Calculated properties

* Zn₃S₂Te (P3m1, No. 156), +2% biaxial strain in the (0001) plane: PET-OMAD-S (machine-learned potential) energy relative to the unstrained cell 6.689 meV/atom, mean in-plane stress, positive in tension 2.323 GPa
* MgZn3S4 (Pmm2), +1% biaxial strain in the (001) plane: SevenNet-0 (machine-learned potential) energy relative to the unstrained cell 1.015 meV/atom, mean in-plane stress, positive in tension 0.775 GPa